Simulation summary

r²SCAN gives Ba2GaTaO6 (R-3m) a mean net atomic charge of Ba from Bader analysis of 1.61 e, a mean net atomic charge of Ga from Bader analysis of 1.96 e, a mean net atomic charge of Ta from Bader analysis of 2.96 e and a mean net atomic charge of O from Bader analysis of -1.36 e.
r²SCAN gives InGa6Sn2 (C2/m) a mean net atomic charge of In from Bader analysis of 0.26 e, a mean net atomic charge of Ga from Bader analysis of -0.05 e and a mean net atomic charge of Sn from Bader analysis of 0.03 e.
r2SCAN+rVV10 predicts that La6SiP4 (Cmcm) has a mean net atomic charge of La from Bader analysis of 1.52 e, a mean net atomic charge of Si from Bader analysis of -1.97 e and a mean net atomic charge of P from Bader analysis of -1.79 e.
r²SCAN predicts that Sr2Au3Zn4Al (P-4m2) has a mean net atomic charge of Sr from Bader analysis of 1.43 e, a mean net atomic charge of Au from Bader analysis of -1.17 e, a mean net atomic charge of Zn from Bader analysis of -0.01 e and a mean net atomic charge of Al from Bader analysis of 0.69 e.
r²SCAN gives Mg2CuGa (Cmcm) a mean net atomic charge of Mg from Bader analysis of 1.52 e, a mean net atomic charge of Cu from Bader analysis of -1.01 e and a mean net atomic charge of Ga from Bader analysis of -2.04 e.
r2SCAN+rVV10 gives SrCaAg2Br6 (R3) a mean net atomic charge of Ag from Bader analysis of 0.52 e, a mean net atomic charge of Sr from Bader analysis of 1.60 e, a mean net atomic charge of Ca from Bader analysis of 1.57 e and a mean net atomic charge of Br from Bader analysis of -0.70 e.
r²SCAN gives Mg4Ga (Imma) a mean net atomic charge of Mg from Bader analysis of 0.72 e and a mean net atomic charge of Ga from Bader analysis of -2.89 e.
r²SCAN predicts that YScAsSe (R3m) has a mean net atomic charge of Y from Bader analysis of 1.68 e, a mean net atomic charge of Sc from Bader analysis of 1.66 e, a mean net atomic charge of As from Bader analysis of -1.90 e and a mean net atomic charge of Se from Bader analysis of -1.44 e.
r²SCAN predicts that Sc3Co8Al (R3m) has a mean net atomic charge of Sc from Bader analysis of 1.49 e, a mean net atomic charge of Co from Bader analysis of -0.67 e and a mean net atomic charge of Al from Bader analysis of 0.87 e.
r2SCAN+U+rVV10 gives RbMgVI6 (C2) a mean net atomic charge of Rb from Bader analysis of 0.84 e, a mean net atomic charge of Mg from Bader analysis of 1.68 e, a mean net atomic charge of V from Bader analysis of 1.46 e and a mean net atomic charge of I from Bader analysis of -0.66 e.
r²SCAN predicts that SnSi(PO4)2 (C2/m) has a mean net atomic charge of Sn from Bader analysis of 1.61 e, a mean net atomic charge of Si from Bader analysis of 3.38 e, a mean net atomic charge of P from Bader analysis of 3.90 e and a mean net atomic charge of O from Bader analysis of -1.60 e.
r²SCAN predicts that Sr4MgPd (C2/c) has a mean net atomic charge of Sr from Bader analysis of 1.02 e, a mean net atomic charge of Mg from Bader analysis of -2.09 e and a mean net atomic charge of Pd from Bader analysis of -1.98 e.
r²SCAN predicts that Na4LiCl5 (C2/m) has a mean net atomic charge of Na from Bader analysis of 0.88 e, a mean net atomic charge of Li from Bader analysis of 0.92 e and a mean net atomic charge of Cl from Bader analysis of -0.89 e.
r²SCAN predicts that Y2ZrPd5Al2 (P4/mbm) has a mean net atomic charge of Y from Bader analysis of 1.72 e, a mean net atomic charge of Zr from Bader analysis of 1.72 e, a mean net atomic charge of Pd from Bader analysis of -1.60 e and a mean net atomic charge of Al from Bader analysis of 1.43 e.
r²SCAN gives ScZr3Ni8 (R3m) a mean net atomic charge of Sc from Bader analysis of 1.49 e, a mean net atomic charge of Zr from Bader analysis of 1.44 e and a mean net atomic charge of Ni from Bader analysis of -0.73 e.
r²SCAN gives Zr2CoRhSb2 (Pm) a mean net atomic charge of Zr from Bader analysis of 1.59 e, a mean net atomic charge of Co from Bader analysis of -0.90 e, a mean net atomic charge of Rh from Bader analysis of -1.32 e and a mean net atomic charge of Sb from Bader analysis of -0.48 e.
r2SCAN+rVV10 gives CsBaScBr6 (P-31c) a mean net atomic charge of Cs from Bader analysis of 0.87 e, a mean net atomic charge of Ba from Bader analysis of 1.58 e, a mean net atomic charge of Sc from Bader analysis of 1.94 e and a mean net atomic charge of Br from Bader analysis of -0.73 e.
r2SCAN+rVV10 predicts that CsTlCl4 (P2_1/c) has a mean net atomic charge of Cs from Bader analysis of 0.89 e, a mean net atomic charge of Tl from Bader analysis of 1.32 e and a mean net atomic charge of Cl from Bader analysis of -0.55 e.
r2SCAN+U gives monoclinic sodium nickel oxide a mean net atomic charge of Na from Bader analysis of 0.86 e, a mean net atomic charge of Ni from Bader analysis of 1.43 e and a mean net atomic charge of O from Bader analysis of -1.14 e.
r2SCAN+rVV10 predicts that NaBaNbS4 (P2_1/c) has a mean net atomic charge of Na from Bader analysis of 0.88 e, a mean net atomic charge of Ba from Bader analysis of 1.51 e, a mean net atomic charge of Nb from Bader analysis of 1.93 e and a mean net atomic charge of S from Bader analysis of -1.08 e.
r2SCAN+rVV10 predicts that BiAsTe3 (P2_1/m) has a mean net atomic charge of Bi from Bader analysis of 0.76 e, a mean net atomic charge of As from Bader analysis of 0.25 e and a mean net atomic charge of Te from Bader analysis of -0.33 e.
r²SCAN gives Sc2IrCu (P4/mmm) a mean net atomic charge of Sc from Bader analysis of 1.57 e, a mean net atomic charge of Ir from Bader analysis of -2.05 e and a mean net atomic charge of Cu from Bader analysis of -1.08 e.
r²SCAN gives CaInGa (C2/m) a mean net atomic charge of Ca from Bader analysis of 1.34 e, a mean net atomic charge of In from Bader analysis of -0.51 e and a mean net atomic charge of Ga from Bader analysis of -0.83 e.
r²SCAN gives YbF3 (Pnma) a mean net atomic charge of Yb from Bader analysis of 2.38 e and a mean net atomic charge of F from Bader analysis of -0.79 e.